r2SCAN+U run on La3CrTi3O12 (space group P1) finished: Neel temperature = 21 K, mean field temperature = 34 K, Curie Weiss temperature = -36 K, magnon bandwidth = 6.0 meV, fastest magnon speed = 3.8 km/s, slowest magnon speed = 1.9 km/s
r2SCAN run on Er3Ag3Ga8 (space group Immm, orthorhombic) finished: unscreened plasma energy of free electrons = 3.09 eV, least unscreened plasma energy over polarisations = 2.42 eV, lowest plasmon = 13.85 eV, sunlight absorbed by an opaque piece = 39 %, daylight through a 10 nm film = 14 %, width of hyperbolic range = 0.00 eV
r2SCAN run on MgTi (space group Cmme, orthorhombic) finished: colour CIELAB (L*) = 85, colour CIELAB (a*) = -1, colour CIELAB (b*) = 1, colour CIELAB (C*) = 1
r2SCAN+U run on Mg14MnVO16 (space group P4/mmm, tetragonal) finished: gap slope with pressure = 39.9 meV/GPa, computed gap slope with log volume = -6.68 eV, log moment slope with log volume = 0.07, hydrostatic bulk modulus = 167 GPa
r2SCAN run on Y2AgGa9 (space group P4/mmm, tetragonal) finished: absorption of a small sphere in water (400 to 700 nm) = 7.8 μm²/μm³, absorption of a small sphere in water (700 to 1350 nm) = 2.6 μm²/μm³
r2SCAN shifted to the HSE06 gap run on stannic selenite (Sn(SeO3)2) (space group Pa-3, cubic) finished: refractive index at long wavelengths = 1.81, electronic permittivity = 3.28, refractive index at 589 nm = 1.84, Abbe number = 37, onset of direct absorption at 1 per μm = 4.88 eV, computed onset above band gap = 0.19 eV
r2SCAN run on Hf4CN (space group Imma) finished: mean interband ε2 from 800 to 2500 nm = 35
r2SCAN+U+rVV10 run on KTl2MnCl6 (space group P-1, triclinic) finished: effective density of valence states at 300 K = 1.2e+20 per cm³, distance to the next valence band of its spin = 0.06 eV, distance to the valence top of the other spin = 0.09 eV